NiAgSn8 (space group C222) / r²SCAN+rVV10 (remark: doubtful: it includes the strain energy of another functional's geometry) / formation energy 0.02 eV/atom
Fe3NiN4 (space group P-43m) / r²SCAN (remark: doubtful: two programs disagree under PBEsol) / formation energy 0.01 eV/atom
hexagonal magnesium diboride / PET-OMAD-S (machine-learned potential) / formation energy -0.14 eV/atom [experiment: formation enthalpy = -13.3 kcal/mol (298 K)]
TiSn2TaO6 (space group Fm-3m) / SevenNet-0 (machine-learned potential) / formation energy -2.16 eV/atom
Mg2Hf2Zr (space group I4/mmm) / PBEsol / formation energy 0.03 eV/atom
GaAl2Sb3 (space group P3m1) / r²SCAN / formation energy -0.24 eV/atom
Co4Ga3Ge (space group R3) / HSE06 (remark: doubtful: it includes the strain energy of another functional's geometry) / formation energy -0.12 eV/atom
CdCu8 (space group I4/mmm) / MS-B86bl (remark: doubtful: it includes the strain energy of another functional's geometry) / formation energy 0.04 eV/atom
Ca2Au4GaGe3 (space group P-4m2) / PBEsol / formation energy -0.52 eV/atom
Cu2ZnSiS4 (copper zinc silicon sulfide) (space group Ama2) / PBEsol / formation energy -0.59 eV/atom
VFe2Pt2 (space group C2/m) / PBEsol (remark: doubtful) / formation energy -0.28 eV/atom
Mo3S2Se4 (space group P3m1) / r²SCAN+D3(BJ) / formation energy -0.83 eV/atom
Na9AsTe3 (space group Pm-3m) / PBEsol / formation energy -0.72 eV/atom
Ga3Al2N3As2 (space group Cm) / optB88-vdW (remark: doubtful: it includes the strain energy of another functional's geometry) / formation energy -0.59 eV/atom
LaEuAg2Cu2Ge4 (space group C222) / PBEsol / formation energy -0.49 eV/atom
BaRhBiO6 (space group P-31c) / r²SCAN / formation energy -1.43 eV/atom